Compound, Symmetry, Case, Method, Remark, Result
IrSb2, P2_1/c, -, Boltzmann equation in the hybrid HSE06, -, "relative coherence contribution to the lattice thermal conductivity at room temperature (HSE06) 0.33 %; max-to-min anisotropy ratio of the phonon thermal conductivity at room temperature from HSE06 BTE calculations 1.24; smallest eigenvalue of κ_lat (HSE06, phonon BTE, T = 300 K) 19.17 W m⁻¹ K⁻¹; mode-averaged phonon linewidth normalized by frequency at room temperature with the HSE06 hybrid functional 0.2 %; average κ_L at room temperature (HSE06, BTE) 21.93 W m⁻¹ K⁻¹"
CoNb4Si, P4/mcc, "(211)-oriented surface, treated as non-magnetic", r2SCAN, -, E_surf 2.53 J m⁻²
KZn2BO3Br2, R32, -, r2SCAN, -, incompressibility 35 GPa
In2Cu2Se3S, C2, -, r2SCAN, -, r2SCAN electronic dielectric constant 11.84
Mg2CdSe3, Cc, -, HSE06, -, calculated minimum direct band gap 2.89 eV
GeO2, Fdd2, "wavelength: 160, thickness: 2000, diameter: 50, bias: 3, gap: HSE06, bands: semilocal", "HSE06, with r2SCAN's spin-orbit correction", -, calculated bandgap of the photodiode absorber 5.46 eV
ZnNaGe, Imm2, -, r2SCAN, -, net spin moment 0.00 μ_B/atom
GaGeO3, P-31m, "temperature: 300, mass of: O, mass: 86.0", "Boltzmann equation in r2SCAN, with O's mass set to 86", -, "r2SCAN Boltzmann-transport lattice thermal conductivity κ_lat at room temperature, averaged over x, y and z, with the mass of one element artificially changed 15.10 W m⁻¹ K⁻¹; largest eigenvalue of κ_lat (r2SCAN, phonon BTE, T = 300 K, one element's mass altered) 17.09 W m⁻¹ K⁻¹; lattice thermal conductivity along the least conductive direction at room temperature (BTE, r2SCAN, one element's atomic mass modified) 11.11 W m⁻¹ K⁻¹; ratio of maximum to minimum directional lattice thermal conductivity at room temperature from the Boltzmann transport equation with r2SCAN and an altered atomic mass for one element 1.54; isotopically pure average lattice thermal conductivity at room temperature (r2SCAN, BTE, one element's mass changed) 15.23 W m⁻¹ K⁻¹; mean relative phonon linewidth at room temperature (BTE, r2SCAN, one element's mass changed) 0.96 %"
ZnHgMg2Se4, I-42m, -, r2SCAN, -, r2SCAN electronic dielectric constant 5.93
Pt6TaHf, P6_3/mmc, -, r2SCAN, -, modulus of rigidity (G) 113 GPa; Young's modulus of elasticity 297 GPa
Mn3Co4Si, I4/mmm, "j: 0.3, double counting: fixed, bands: r2scan, kelvin: 600", "r2SCAN+DMFT at 600 K with J = 0.3 eV and a fixed double counting, paramagnetic, with an assumed rate for phonons", -, electrical resistivity ρ of the paramagnetic phase at 600 K from DMFT 57 μΩ-cm
Al2Zr4S, I-42d, (101)-oriented surface, r2SCAN, -, E_surf 1.60 J m⁻²
AgDySe2, I4_1md, -, r2SCANh, 4f levels left out, calculated minimum direct band gap 2.66 eV; calculated SOC-corrected band gap 1.55 eV
GeAs2O5, Pnma, -, r2SCAN+rVV10, -, volume per atom 12.5 A^3/atom
TiGaAl2, P4/mmm, spin-orbit: if heavy, r2SCAN with the coupling to phonons, -, Sommerfeld constant from r2SCAN with any spin-orbit coupling correction included 7.37 mJ/(mol K²)
Ga2Y4O, P2_1/m, -, PBEsol, -, volume per atom 23.6 A^3/atom
SnZr6Mg, P-6m2, -, r2SCAN, -, volume per atom 22.4 A^3/atom
GaHg2AgTe4, I-42m, -, HSE06, -, formation energy from the elements -0.34 eV/atom
AlMnBiO5, Pbam, (010)-oriented surface, r2SCAN+U, -, E_surf 1.11 J m⁻²
Hf4InN3, P6_3/mmc, -, r2SCAN, -, degree of current spin polarization (negative when minority-spin dominated) 0.00 %; lowest plasma frequency ω_p along any direction 2.74 eV; maximum plasma frequency over all directions 2.87 eV; resistivity–MFP product 28.3 10⁻¹⁶ Ω m²; minimum ρλ over the transport axes 27.5 10⁻¹⁶ Ω m²; resistivity times electron mean free path along the axis where the product is largest 29.8 10⁻¹⁶ Ω m²
NbY3O7, C222_1, -, DD-r2SCANH with spin-orbit coupling, -, "smallest vertical gap relative to the band gap E_g, both from DD-r2SCANH 0.24 eV"
Cu4MnTe4, C2/m, "wavelength: 633, thickness: 10", "r2SCAN, from the optical spectrum", -, intraband plasma energy ħω_p 3.28 eV
HgCd2Te2Se, I-4m2, "wavelength: 850, thickness: 600, diameter: 5, bias: 1.2, gap: HSE06, bands: hse06", "a photodiode's simulation (drift-diffusion, with HSE06's gap and carriers and r2SCAN+rVV10's spectrum)", -, bandwidth (BW) as a photodiode 49.60 GHz; quantum efficiency η at λ = 850 nm 95 %; product of 3 dB bandwidth and QE 47.16 GHz; saturation photocurrent per unit area 12656.4 A/cm²
AlSm3S6, Cmc2_1, -, r2SCAN, -, incompressibility 68 GPa
TiScB4, P6/mmm, temperature: 1600, "PET-MAD corrected by r2SCAN, by classical dynamics", -, mean α_L (300–1600 K) from MD with a DFT-corrected interatomic potential 9.6 10⁻⁶/K
GaCd2CuTe4, I-4, -, r2SCAN, -, volume per atom 31.0 A^3/atom
TiBi2O5, Cmc2_1, -, harmonic phonons in HSE06 (as a correction to r2SCAN's), -, ZPE (HSE06) 57.6 meV atom⁻¹; HSE06-calculated lowest vibrational frequency among modes that double the unit cell (negative for an unstable mode) 30 cm⁻¹; upper limit of the phonon spectrum calculated with HSE06 924 cm⁻¹; HSE06 mean force constant of Ti 560 N/m; average vibrational frequency of Ti (HSE06) 382 cm⁻¹
Cd2GeS4, I-42m, -, r2SCAN+rVV10, -, formation energy from the elements -0.63 eV/atom
Ti2HfC3, Immm, -, "Eliashberg theory (on r2SCAN's linear response, with PBEsol's spin-orbit correction)", -, "Sommerfeld constant from r2SCAN with any spin-orbit coupling correction included 2.03 mJ/(mol K²); anisotropic Eliashberg T_c (r2SCAN, with any spin-orbit correction) 0.0 K; λ 0.22; isotropic Migdal–Eliashberg critical temperature 0.0 K; electron–phonon coupling constant times mean square phonon energy (r2SCAN, including any spin–orbit correction) 591 meV²; logarithmic moment ω_log of the Eliashberg spectral function at the r2SCAN level, after any spin-orbit correction 43.1 meV"
Ga7Cu2Ru, P4/mnc, (102)-oriented surface, r2SCAN, -, work function φ 4.36 eV
Bi2Sn2Hg, I4/mmm, -, r2SCAN+rVV10, -, intermediate-to-maximum principal plasma frequency ratio 1; planar-surface α_s 52 %; visible light transmittance of a film 10 nm thick 22 %; plasmonic quality factor −ε_1/ε_2 at 633 nm 0.00; power reflection coefficient at 633 nm 46 %; difference in reflectivity between polarization directions at a wavelength of 633 nm 12 points
PdRuZr4, P4/mcc, -, r2SCAN, -, modulus of rigidity (G) 15 GPa; Young's modulus of elasticity 44 GPa